ωB97M-V//r2SCAN+rVV10 predicts that the reaction [C5HF6O2]* + HfCl4 → Cl* + [C5HF6O2]HfCl3* at a full inhibitor layer of hexafluoroacetylacetone (enol) (bound by Hhfac + OH* → C5HO2F6* + H2O; 2.5 per nm²), less one molecule per cell, on amorphous HfO₂ surface bearing 6.7 OH groups per nm² (1.19 nm² surface unit cell) (remark: not checked against measurements; a lower path may exist; one patch of a glass that a learned potential made; the reference layer relaxed to a lower form; the top may be a constrained point on the way into the layer; the top of the way in, as none of the reaction's own was located) has a transition-state energy (relative to the separated reactants) of -0.76 eV.